The band of the scissor of GeH2 bonded to two Si (one mode per cell) at the reacting site before the step Cl* + H* → HCl(g) (with one atom from each of two neighbouring top atoms that aren't dimerised (GeH-Cl and GeH-H); each site atom also has an outer H) on otherwise H-covered Si(001)-2×1 (2.4 nm² cell) was studied in DFT-PBEsol (remark: not checked against measurements), where its infrared intensity I⊥ (per cell, field perpendicular to the surface plane) equals 12 km/mol.
The band of the antisymmetric Si-O stretch of O bonded to C and Si (mixed with the skeletal bend at Si bonded to C and three O; one mode per cell) at the reacting site after the step O-H* + Si(nPr)(OMe)3 → O-Si(nPr)(OMe)2* + MeOH on hydroxylated α-cristobalite SiO₂(101) (single silanols, 4.9 OH/nm²) (lateral cell size 1.6 nm²) was studied in r2SCAN+rVV10 (remark: not checked against measurements; the product may have lower forms), where its infrared intensity I⊥ (per cell, field perpendicular to the surface plane) equals 0.6 km/mol.